First-principles data

Compound, Symmetry, Case, Functional, Maximum host-atom displacement [Å]
SrCaTi2O6, I-42m, "neutral Li interstitial, 40-atom cell", DFT (PBEsol), 0.541
In2AlSb2As, "P3m1, #156", "neutral O interstitial defect (O_i), supercell size: 24 atoms", DFT (PBEsol), 0.472